First-principles data

TaSrO3 (I4/mcm, No. 140), [110] axis strained by +1.5%, remaining dimensions unchanged
functional: SevenNet-l3i5 (machine-learned potential)
energy relative to the unstrained cell: 2.802 meV/atom
uniaxial stress, positive in tension: 4.400 GPa

GaIrCa2O6 (C2/m, No. 12), -0.75% (010) biaxial strain
functional: MACE-MPA-0 (machine-learned potential)
energy relative to the unstrained cell: 1.055 meV/atom
mean in-plane stress, positive in tension: -1.937 GPa

RhNiAgIn3 (Amm2), -2% biaxial strain in the (001) plane
functional: BEEF-vdW
remark: doubtful
energy relative to the unstrained cell: 7.455 meV/atom

Hg3Zn5S6Te2 (P3m1), -1% uniaxial strain along [0001]
functional: r2SCAN
energy relative to the unstrained cell: 0.683 meV/atom
uniaxial stress, positive in tension: -0.908 GPa